DFT results

one O atom on a free-standing trigonal prismatic (1H) WSe₂ monolayer with one top-plane Se atom removed, landing site on approach from below by r2SCAN+rVV10 -> z − z_mid (height above the sheet's mid-plane) -3.30 Å, QTAIM charge of O -0.93 e, PAW-sphere magnetic moment of O 0.00 μ_B, minimum guest-to-sheet oxygen–selenium distance r_min 1.66 Å, greatest distance by which a membrane atom is displaced 0.20 Å, total spin magnetic moment 0.00 μ_B
1T-HfSe₂ monolayer, free-standing, with one top-side Se point vacancy and one Ca atom, in its adsorbed configuration, reached from the upper face by r2SCAN+rVV10 (remark: this method missed its lab check) -> Δz from the sheet mid-plane (positive upward) 2.65 Å
one Sc atom on free-standing monolayer 1H-MoSe2 with a vacancy of one Mo and three of its Se neighbours (cut from the upper face), where it lands from below by r2SCAN+rVV10 (remark: this method missed its lab check) -> Δz from the sheet mid-plane (positive upward) -1.24 Å
single F atom on free-standing 1L h-BN with a 21.8° 5–7 tilt grain boundary and B–B bonds, through-sheet diffusion saddle point, relaxed defect differs above and below, one side chosen as upper by r2SCAN+rVV10 (remark: bonds of the sheet break open) -> z − z_mid (height above the sheet's mid-plane) -0.02 Å, QTAIM charge of F -0.92 e, PAW-sphere magnetic moment of F 0.02 μ_B, minimum guest-to-sheet fluorine–boron distance r_min 1.34 Å, greatest distance by which a membrane atom is displaced 0.96 Å, strain energy of the sheet 4.61 eV